Computed values

[r2SCAN] LiNbO3-type ZnGeO3, at T = 600 K: lattice contribution to the thermal conductivity parallel to a = 5.0 W/(m·K), phonon thermal conductivity along b = 5.0 W/(m·K), LTC along the c-axis = 5.2 W/(m·K)
[r2SCAN] La2(CN2)NCl [Cmmm], at T = 300 K: lattice thermal conductivity = 3.7 W/(m·K), κ_lat without phonon-isotope scattering = 3.7 W/(m·K), κL at 100 nm grain size = 2.8 W/(m·K), phonon thermal diffusivity Dph = 2.1 mm²/s, CV per unit volume = 1.76 MJ/(m³ K), specific-heat-weighted anharmonic phonon linewidth in percent of frequency = 2.1
[r²SCAN+U] ZnIn2VO6 [P1], at T = 600 K: lattice thermal conductivity = 2.9 W/(m·K), κ_lat without phonon-isotope scattering = 2.9 W/(m·K), κL at 100 nm grain size = 2.3 W/(m·K), phonon thermal diffusivity Dph = 0.87 mm²/s, CV per unit volume = 3.36 MJ/(m³ K), specific-heat-weighted anharmonic phonon linewidth in percent of frequency = 5.7
[r2SCAN] Ba2Sr2Y2Cu6O13 [Fmm2], at 300 K: lattice thermal conductivity = 2.1 W/(m·K), κ_lat without phonon-isotope scattering = 2.1 W/(m·K), κL at 100 nm grain size = 1.9 W/(m·K), phonon thermal diffusivity Dph = 0.82 mm²/s, CV per unit volume = 2.57 MJ/(m³ K), specific-heat-weighted anharmonic phonon linewidth in percent of frequency = 4.5
[r²SCAN+U] Y2NiTiO6 [P21/c], at T = 300 K: lattice thermal conductivity = 5.3 W/(m·K), κ_lat without phonon-isotope scattering = 5.3 W/(m·K), κL at 100 nm grain size = 3.6 W/(m·K), phonon thermal diffusivity Dph = 1.8 mm²/s, CV per unit volume = 2.88 MJ/(m³ K), specific-heat-weighted anharmonic phonon linewidth in percent of frequency = 2.3
[r²SCAN+rVV10] ordered ZnTe0.5Se0.5 [P3m1], at T = 300 K: lattice contribution to the thermal conductivity parallel to a = 12 W/(m·K), phonon thermal conductivity along b = 12 W/(m·K), LTC along the c-axis = 11 W/(m·K)
[r2SCAN] Mg3MoN4 [Pmn21], at T = 300 K: lattice contribution to the thermal conductivity parallel to a = 41 W/(m·K), phonon thermal conductivity along b = 34 W/(m·K), LTC along the c-axis = 43 W/(m·K)
[r2SCAN] RhSn2 [Cmce], at T = 600 K (remark: metallic, and in good metals electrons carry most of the heat; the lattice part leaves out scattering by electrons, so may be too high): lattice thermal conductivity = 1.9 W/(m·K), κ_lat without phonon-isotope scattering = 1.9 W/(m·K), κL at 100 nm grain size = 1.5 W/(m·K), phonon thermal diffusivity Dph = 0.96 mm²/s, CV per unit volume = 2.00 MJ/(m³ K), specific-heat-weighted anharmonic phonon linewidth in percent of frequency = 3.9
[r2SCAN] MgZn2(AsO4)2 [P21/c], at 600 K: lattice thermal conductivity = 1.3 W/(m·K), κ_lat without phonon-isotope scattering = 1.3 W/(m·K), κL at 100 nm grain size = 1.2 W/(m·K), phonon thermal diffusivity Dph = 0.47 mm²/s, CV per unit volume = 2.85 MJ/(m³ K), specific-heat-weighted anharmonic phonon linewidth in percent of frequency = 7.5
[r2SCAN] BaCu(CO3)F2 [Pbcm], at T = 300 K: lattice thermal conductivity = 1.6 W/(m·K), κ_lat without phonon-isotope scattering = 1.6 W/(m·K), κL at 100 nm grain size = 1.3 W/(m·K), phonon thermal diffusivity Dph = 0.65 mm²/s, CV per unit volume = 2.43 MJ/(m³ K), specific-heat-weighted anharmonic phonon linewidth in percent of frequency = 4.2
[r²SCAN+rVV10] stannite Cu2HgSiTe4, at T = 300 K: lattice thermal conductivity = 2.5 W/(m·K), κ_lat without phonon-isotope scattering = 2.6 W/(m·K), κL at 100 nm grain size = 1.4 W/(m·K), phonon thermal diffusivity Dph = 1.8 mm²/s, CV per unit volume = 1.43 MJ/(m³ K), specific-heat-weighted anharmonic phonon linewidth in percent of frequency = 2.2
[r2SCAN] dolomite-type BaTi(BO3)2 [R-3], at T = 300 K: lattice thermal conductivity = 2.6 W/(m·K), κ_lat without phonon-isotope scattering = 2.7 W/(m·K), κL at 100 nm grain size = 2.4 W/(m·K), phonon thermal diffusivity Dph = 1.2 mm²/s, CV per unit volume = 2.23 MJ/(m³ K), specific-heat-weighted anharmonic phonon linewidth in percent of frequency = 5.1
[r²SCAN+rVV10] YbOCl [R-3m], at 300 K: lattice thermal conductivity = 13 W/(m·K), κ_lat without phonon-isotope scattering = 13 W/(m·K), κL at 100 nm grain size = 7.9 W/(m·K), phonon thermal diffusivity Dph = 6.7 mm²/s, CV per unit volume = 1.96 MJ/(m³ K), specific-heat-weighted anharmonic phonon linewidth in percent of frequency = 0.98
[r2SCAN] NiPt3Si4 [P21/m], at T = 600 K (remark: metallic, and in good metals electrons carry most of the heat; by r2SCAN, their part is 32 W/(m K) at 300 K; the lattice part leaves out scattering by electrons, so may be too high): lattice thermal conductivity = 2.1 W/(m·K), κ_lat without phonon-isotope scattering = 2.1 W/(m·K), κL at 100 nm grain size = 1.7 W/(m·K), phonon thermal diffusivity Dph = 0.74 mm²/s, CV per unit volume = 2.81 MJ/(m³ K), specific-heat-weighted anharmonic phonon linewidth in percent of frequency = 4.3
[r2SCAN] K3Ta3O6(BO3)2 [P-62m], at T = 300 K: lattice contribution to the thermal conductivity parallel to a = 1.3 W/(m·K), phonon thermal conductivity along b = 1.3 W/(m·K), LTC along the c-axis = 4.2 W/(m·K)
[r2SCAN] double perovskite Sr2GdRuO6, at T = 600 K: lattice thermal conductivity = 1.7 W/(m·K), κ_lat without phonon-isotope scattering = 1.7 W/(m·K), κL at 100 nm grain size = 1.5 W/(m·K), phonon thermal diffusivity Dph = 0.61 mm²/s, CV per unit volume = 2.81 MJ/(m³ K), specific-heat-weighted anharmonic phonon linewidth in percent of frequency = 6.7
[r²SCAN+rVV10] Sr2MgAs2 [Cmc21], at 300 K: lattice contribution to the thermal conductivity parallel to a = 3.5 W/(m·K), phonon thermal conductivity along b = 2.0 W/(m·K), LTC along the c-axis = 2.8 W/(m·K)
[r2SCAN] Ca3Al2As4 [C2/c], at T = 300 K: lattice thermal conductivity = 2.1 W/(m·K), κ_lat without phonon-isotope scattering = 2.1 W/(m·K), κL at 100 nm grain size = 1.6 W/(m·K), phonon thermal diffusivity Dph = 1.3 mm²/s, CV per unit volume = 1.59 MJ/(m³ K), specific-heat-weighted anharmonic phonon linewidth in percent of frequency = 1.8
[r²SCAN+U] YBiNi2O6 [R3], at T = 600 K: lattice thermal conductivity = 3.9 W/(m·K), κ_lat without phonon-isotope scattering = 3.9 W/(m·K), κL at 100 nm grain size = 2.8 W/(m·K), phonon thermal diffusivity Dph = 1.2 mm²/s, CV per unit volume = 3.26 MJ/(m³ K), specific-heat-weighted anharmonic phonon linewidth in percent of frequency = 3.9
[r²SCAN+rVV10] SrYAgSe3 [P21/m], at T = 600 K: lattice contribution to the thermal conductivity parallel to a = 0.72 W/(m·K), phonon thermal conductivity along b = 1.1 W/(m·K), LTC along the c-axis = 0.63 W/(m·K)
[r2SCAN] Na5ReO6 [C2/m], at T = 300 K: lattice thermal conductivity = 2.9 W/(m·K), κ_lat without phonon-isotope scattering = 2.9 W/(m·K), κL at 100 nm grain size = 2.3 W/(m·K), phonon thermal diffusivity Dph = 1.1 mm²/s, CV per unit volume = 2.79 MJ/(m³ K), specific-heat-weighted anharmonic phonon linewidth in percent of frequency = 4.3
[r²SCAN+rVV10] BaYCuSe3 [Cmcm], at T = 300 K: lattice thermal conductivity = 2.3 W/(m·K), κ_lat without phonon-isotope scattering = 2.3 W/(m·K), κL at 100 nm grain size = 1.7 W/(m·K), phonon thermal diffusivity Dph = 1.4 mm²/s, CV per unit volume = 1.57 MJ/(m³ K), specific-heat-weighted anharmonic phonon linewidth in percent of frequency = 2.2
[r²SCAN+rVV10] Ba2MgP2 [Cmc21], at T = 600 K: lattice contribution to the thermal conductivity parallel to a = 2.0 W/(m·K), phonon thermal conductivity along b = 0.90 W/(m·K), LTC along the c-axis = 1.2 W/(m·K)
[r²SCAN+U] BaMnAlF7 [C2/c], at T = 300 K: lattice thermal conductivity = 1.0 W/(m·K), κ_lat without phonon-isotope scattering = 1.0 W/(m·K), κL at 100 nm grain size = 0.94 W/(m·K), phonon thermal diffusivity Dph = 0.38 mm²/s, CV per unit volume = 2.67 MJ/(m³ K), specific-heat-weighted anharmonic phonon linewidth in percent of frequency = 6.5